Calculated properties

crystal  space group  system  functional  remark  result
the reactant complex of the gas-phase ligand exchange Rh(Me-amd)(CO)2 + SiH2Cl2 → RhCl(CO)2 + SiH2ClN(C(CH3)(NCH3))(CH3)  -  singlet; Me-amd: N,N'-dimethylacetamidinate  ωB97M-V//ωB97X-D3(BJ)  not checked against measurements  ΔH(298 K) relative to separated reactants -29.5 kJ mol⁻¹
Fe 6-atom cluster on α-cristobalite SiO2(101) with 4.9 F per square nanometre  -  lowest form found, unreacted with the surface  r²SCAN+rVV10  this method missed its lab check; rests on an intact structure that is metastable against reacting with the surface  energy cost of splitting off one atom as an isolated adatom 3.56 eV; dissociation energy into adsorbed 4-atom and 2-atom clusters 4.46 eV; dissociation energy into adsorbed 3-atom and 3-atom clusters 5.11 eV
the gas-phase ligand exchange SiBr2(CH3)2 + Al(CH3)3 → SiBr(CH3)3 + Al(CH3)2Br  -  -  transition-state theory with Eckart tunneling on PW6B95-D3(BJ)//ωB97X-D3(BJ)  not checked against measurements  log10 k_HPL at 100 °C (k in cm³/molecule/s) -27.2; log10 k_HPL at 200 °C (k in cm³/molecule/s) -24.8; log10 k_HPL at 300 °C (k in cm³/molecule/s) -23.2; log10 k_HPL at 400 °C (k in cm³/molecule/s) -22.0
a-HfO2 (6.7 OH/nm²)  -  band of the bend of OH bonded to Hf (mixed with the bend of OH bonded to two Hf; Hf-O stretch of OH bonded to two Hf; the lower in wavenumber of 2 such; one mode per cell), 1.2 nm² cell  r²SCAN+rVV10  one small patch, and a learned potential made the glass  assigned motion's contribution to the vibrational band 48 %
interstitial La in amorphous TaB2  -  relaxed from the largest voids, mean over sites  PBEsol on r²SCAN geometries  the same calculation in r2SCAN missed its lab check; a learned potential made the glass; other atoms move most in some hops; single hops understate the barrier to diffusion  activation energy of the lowest-barrier elementary jump 4.02 eV; solution energy at the transition state of the lowest-barrier hop (bulk La reference) 6.91 eV
W substituting for Si at the Σ9 (221)[1-10] symmetric tilt grain boundary in fluorite CoSi2  -  one solute atom per 1.27 nm²  RPBE  not checked against measurements; the solute relaxes over 1 Å off that site  segregation energy at the most stable site, relative to a substitutional site in bulk CoSi2 (negative = favorable segregation) -0.88 eV
α-AlF3(01-12) at its fivefold-coordinated site  -  ligand transfer F* + AlCl(CH3)2 → Cl* + AlF(CH3)2, which hands Cl to a top Al atom (originally bonded to 5 F; already with 2 Cl in place of as many F), 1.92 nm² cell  r²SCAN+rVV10  -  ZPE correction to E_ads before reaction 0.06 eV
Me-amd_ads → CH3NC(CH3)NCH2_ads + H_ads on Al/Ru-terminated RuAl(110)  -  Me-amd: N,N'-dimethylacetamidinate  r²SCAN+rVV10//rev-vdW-DF2  not checked against measurements; the slab's lower magnetic state isn't used  reaction energy with each species adsorbed separately -0.71 eV
the reaction Ru(cyclo[CH2CHCHCHCHCH])(CO)3* → Ru(CO)3* + cyclo[CH2CHCHCHCHCH]* on Ru(10-11)  -  -  rev-vdW-DF2  this method puts whole depositions too far uphill; an adsorbate's ring lies on the surface, and has nearly left its metal; a ligand is bound by another atom than usual  reaction energy with each species adsorbed separately -0.22 eV
Ta3N5  Cmcm  vanadium (V, which isn't a vacancy) on Ta's site, on the 8f site with 6 N neighbours at a mean 2.09 Å  r²SCAN  -  unpaired-spin count for q = +4 0.0; unpaired-spin count for q = 0 0.0; unpaired-spin count for q = -1 1; unpaired-spin count for q = -2 2; V site-projected magnetic moment inside the PAW augmentation sphere, defect charge -1 0.88 μ_B; V site-projected magnetic moment inside the PAW augmentation sphere, defect charge -2 1.60 μ_B
gaseous Cu(CH3CH2O)  -  -  ωB97X-D3(BJ)  -  dipole moment 4.18 D
amorphous In-Ga mixed oxide with a molar In-to-Ga ratio of 1:2  -  O atom (bonded to 2 In and 1 Ga; 3.34 Å from the defect) at an O vacancy (charge +2; the missing O was bonded to 3 Ga; nearest metals Ga at 2.1 Å, Ga at 2.4 Å, Ga at 2.5 Å, In at 3.2 Å and Ga at 3.3 Å)  r²SCAN  not checked against measurements; a learned potential made the glass; without the cell's charged background, about 0.2 eV higher per unit of positive charge; with the core hole its sign may differ  initial-state ΔBE(O 1s) vs. the O mean in the defect-free film -0.67 eV; initial-state chemical shift of the O 1s XPS binding energy from the same atom's defect-free value -0.12 eV
H_i in a-In-Sn-O (In:Sn = 9:1)  -  153-atom sample no. 3  HISS + transition-state theory with r²SCAN prefactors  a learned potential made the glass; the activation energy is too high, to judge by measurements on In-Ga-Zn oxides  base-10 logarithm of the defect diffusivity in cm²/s at 100 °C in the +1 charge state -18.3; base-10 logarithm of the defect diffusivity in cm²/s at 200 °C in the +1 charge state -14.6; base-10 logarithm of the defect diffusivity in cm²/s at 300 °C in the +1 charge state -12.1; base-10 logarithm of the defect diffusivity in cm²/s at 400 °C in the +1 charge state -10.4
reaction Ni(Me-amd)* → Ni* + Me-amd* on Ni/Si-terminated NiSi(010) (axes b < a < c)  -  Me-amd: N,N'-dimethylacetamidinate  RPBE//rev-vdW-DF2  the barrier may be too low, as DFT didn't follow the whole path  ETS − EIS, with the adsorbed reactant as initial state 0.39 eV
gas-phase abstraction from SiCl(CH3)3 by CF3 to form SiCl(CH2)(CH3)2 and CHF3  -  -  ωB97X-D3(BJ)  -  activation entropy at 298 K and 1 bar relative to the separated reactants on the doublet surface -143.7 J/(mol K); ZPVE term in the enthalpy barrier for the doublet channel with respect to infinitely separated reactants -11.1 kJ mol⁻¹
monoclinic Ga2O3  -  Ga-site Fe adjacent to Ga-site Li, in its lowest form at each charge  r²SCAN  not checked against measurements  V_rel (q = -2, EF = VBM) 5.4 Å^3; relaxation volume (charge state -2, electron reservoir at the CBM) -9.0 Å^3
bare GaAs(110) slab  -  etch step *Ga + *AsH2 + HBr(g) → *Ga-Br + AsH3(g) (HBr turning AsH2 into AsH3; once the site has reacted with 2 HBr), 1.35 nm² cell  r²SCAN+rVV10  not checked against measurements; a better way to the gas may need less  desorption energy E_des of the volatile product 1.03 eV
β-Si3N4  -  Si-site B adjacent to a N-site vacancy, on the N site with 3 Si neighbours at a mean 1.73 Å, net spin 0 μB at charge 0 and 1 μB at charge -1  HSE06  one charge is never the lowest (negative U)  mass-weighted displacement ΔQ between charge states 0 and -1 1.75 amu^½ Å; largest single-atom relaxation between charge states 0 and -1 0.22 Å
zinc-blende GaP  -  Ga-site Si adjacent to a Ga-site vacancy, charge 0, Cs symmetry, local vibrational mode: the 3rd highest of 4  r²SCAN  the ground state's spin is unsure  kinetic energy distribution (KED) fraction for the Si atom in the defect 0.52; kinetic energy fraction of the mode localised on the largest contributor of the 3 P neighbours at 2.30 Å from the defect Si 0.21; fraction of the mode's kinetic energy on a P atom 2.30 Å from the defect's Si atom (2nd largest fraction among 3 such atoms) 0.11; kinetic energy fraction of the mode localised on the 3rd largest contributor of the 3 P neighbours at 2.30 Å from the defect Si 0.10; angle of the mode eigenvector to a ⟨100⟩ axis at the defect's silicon atom 20 °
Ge(110) with H termination away from the reaction site  -  reaction Br* + H* → HBr(g) (recombinative desorption) at two top atoms that face each other across a trough (Ge-Br and Sn-H), 1.36 nm² cell  HSE06-D3(BJ)//r²SCAN+rVV10  not checked against measurements  reaction energy ΔEr to the isolated products 2.34 eV; reaction energy, final state = products on the surface before desorption 2.06 eV; desorption energy of the gas-phase product 0.28 eV
P63mc AlN containing 1.3×10²¹ cm⁻³ of Te_N substitutional defects (2.78% of N sites)  -  periodic array of neutral dopants, at the undoped r2SCAN lattice, a competing form, site symmetry 3m  r²SCAN  not checked against measurements  energy relative to the preferred form with site symmetry m 0.49 eV; mean nearest-neighbour distance of tellurium 2.417 Å; minimum nearest-neighbour distance of Te 2.402 Å; longest bond length around Te 2.464 Å; Te offset from the regular lattice position 0.09 Å; total moment μ_tot per dopant 1 μ_B
diamond (Fd-3m) with 3.12% of the C atoms replaced by Sn (5.5×10²¹ cm⁻³)  -  periodic array of neutral dopants, at the undoped r2SCAN lattice, no spin-orbit coupling  r²SCAN  not checked against measurements  scattering potential of the dopant for conduction electrons (product of cell volume and r.m.s. matrix element, wave vector change 1.25 Å⁻¹, 0.34 eV from the band edge) 36 eV Å³
galena (PbS)  Fm-3m  interstitial P  r²SCAN+rVV10 with HSE06 band edges  a lower state may be missing; spin-orbit coupling matters here, and is left out; this method missed its lab check  (3+/−) charge transition level above the VBM 0.39 eV; (3+/−) charge transition level below the CBM 0.42 eV
Pd  Fm-3m  interstitial Ar, another low site, Ar takes a site of Pd and pushes that atom out, Ar next to 13 Pd, host Pd displaced off the lattice sites, 0.06 Å from the nearest ideal Pd site  r²SCAN+rVV10 on rescaled r²SCAN geometries  not checked against measurements; run without spin, though r2SCAN would give the crystal moments; the small cell strains the interstitial, raising its energy  relative energy above the r2SCAN lowest-energy site, where Ar has 13 Pd nearest neighbors and host Pd atoms are relaxed off their lattice sites, no ZPE 0.07 eV